Calculated properties

* (ScxGd1−x)2O3 (x = 0.875) in Ia-3, randomly mixed alloy: r2SCAN formation energy from the elements -3.82 eV/atom
* BeCu2S4Si in I-42m: r2SCAN formation energy from the elements -0.70 eV/atom
* (LuxIn1−x)2Si2O7 (x = 0.1) in C2/m, randomly mixed alloy: r2SCAN formation energy from the elements -2.61 eV/atom
* AsCeNSn in R-3m: r2SCAN+rVV10 formation energy from the elements -1.06 eV/atom
* D023 MnPd3 in I4/mmm: r2SCAN formation energy from the elements -0.36 eV/atom
* ZnSn0.125Si0.875As2 in I-42d, random alloy: r2SCAN+rVV10 formation energy from the elements -0.26 eV/atom
* PdSe4Ti in P2/m: r2SCAN+rVV10 formation energy from the elements -0.74 eV/atom
* BLaN2 in P-1: r2SCAN formation energy from the elements -1.56 eV/atom